Computed values

Within PBE+U, Cu2Mn5Si4O14 (space group P-1) is found to have a magnetic moment of 0.20 μB/atom.